Simulation summary

In2SnSe (space group Amm2) by MACE-MPA-0 (machine-learned potential) → cell volume per atom 34.8 Å³/atom
GeSi2 (space group P6222) by r2SCAN-L → density of electronic states g(E) within roughly 0.2 eV on either side of the Fermi level 0.377 states/eV per atom
Ni2RuTaO6 (space group R3) by r2SCAN meta-GGA → calculated density 7.837 g/cm³, mean NN distance 1.987 Å, lattice parameter along the a axis 5.085 Å, c-axis length 14.06 Å, mean bond length between the Ru site and its 6 nearest neighbours 2.047 Å
Co2Pt2Ni (space group Imm2) by r2SCAN meta-GGA (remark: doubtful: it includes the strain energy of another functional's geometry) → formation energy -0.05 eV per atom
Cd3Be2STe4 (space group Cm), +4.5% shear strain between [010] and [100] by r2SCAN meta-GGA → average electron effective mass 0.17 mₑ
Ti6W5Al (space group Immm) by SevenNet-l3i5 (machine-learned potential) (remark: without LO-TO splitting) → highest phonon wavenumber at q = 0 (without LO–TO splitting) 314 cm-1
ordered ZnIn0.5Al1.5O4 (space group Cm) by MACE-MPA-0 (machine-learned potential) → formation energy -2.40 eV per atom
Ag2CuGeSe4 (space group I-4) by r2SCAN meta-GGA → formation energy -0.24 eV per atom
Rb4WO5 (space group I4) by HSE06 hybrid DFT → calculated density 4.854 g/cm³, mean NN distance 2.213 Å, lattice parameter along the a axis 8.424 Å, c-axis length 5.840 Å, mean bond length between the Rb site and its 5 nearest neighbours 2.873 Å
Pt3PdSe8 (space group R-3m), +3.6% shear strain between [11-20] and [0001] by r2SCAN+D3(BJ) → mean NN distance 2.506 Å, shortest Pt–X distance (X in the first shell) 2.504 Å, longest center-to-vertex distance in the Pt coordination polyhedron 2.507 Å
HfNiSiAs (space group P4/nmm) by MACE-MPA-0 (machine-learned potential) → C44 97.46 GPa, polycrystalline Poisson's ratio ν (Hill average) 0.281, longitudinal sound velocity v_l (polycrystalline) 5.036 km/s, S-wave velocity of the polycrystalline material 2.781 km/s, elastic-constant Debye temperature T_D 369.1 K
Ru3PtNiAl5 (space group P4mm), +3% shear strain between [001] and [100] by r2SCAN meta-GGA → mean NN distance 2.530 Å, shortest Pt–X distance (X in the first shell) 2.629 Å, longest center-to-vertex distance in the Pt coordination polyhedron 3.004 Å
K2SnAs2 (space group Ibam), +0.8% uniaxial strain along [010] by DFT (PBEsol) → theoretical minimum direct band gap 1.076 eV
Ta3Nb2Rh (space group P4/mmm), -1.5% biaxial strain in the (001) plane by DFT (PBEsol) → theoretical bandgap 0.00 eV
ordered Ta0.5Nb0.5N (space group Cm), at 6 GPa by DFT (PBEsol) → density of electronic states g(E) within roughly 0.2 eV on either side of the Fermi level 0.261 states/eV per atom
C18H12N4 (space group P-1), at 1.5 GPa by HSE06+D3 → average electron effective mass 1.05 mₑ
CoAuSn (space group I4/mmm) by r2SCAN meta-GGA → calculated density 12.15 g/cm³, mean NN distance 2.657 Å, lattice parameter along the a axis 4.055 Å, c-axis length 12.45 Å, mean bond length between the Co site and its 12 nearest neighbours 2.730 Å
HfTaSi2C4 (space group P3m1) by DFT (PBEsol) → cell volume per atom 12.5 Å³/atom
TiNbV2N4 (space group P4/mmm), +2% biaxial strain in the (110) plane by r2SCAN meta-GGA → cell volume per atom 9.8 Å³/atom
Cu2Co2In3Sn (space group Pmm2) by MACE-MPA-0 (machine-learned potential) → bulk modulus B 78 GPa
GeHF3 (space group P63), at 8 GPa by HSE06+D3 (remark: doubtful: two programs disagree under rVV10) → average electron effective mass 2.82 mₑ
MnInSi (space group Pnma), on the lattice of MnAlSi by HSE06 hybrid DFT → theoretical minimum direct band gap 1.751 eV
Sr2CuSb (space group Fm-3m) by DFT (PBEsol) → formation energy -0.53 eV per atom
ordered Sn0.5Ge0.5Si2N4 (space group I-4) by RS-DDH → theoretical minimum direct band gap 4.677 eV